First-principles data

the gas-phase dissociation GeMe3(OAc) → GeMe3 + OAc was studied in ωB97M-V//ωB97X-D3(BJ) (remark: not checked against measurements), where its bond cleavage energy at 0 K equals 4.51 eV.